DFT results

## ordered GaP0.75Sb0.25 [#38], Ge on the P site (site 1 of 2), Ge doping level: 8.33%
r2SCAN results
a-axis lattice constant: 3.944 Å
b-axis lattice constant: 8.007 Å
c-axis lattice parameter: 11.35 Å
mean distance between the dopant and its 4 nearest neighbours: 2.418 Å
atomic volume change ΔΩ/Ω0: 0.595 %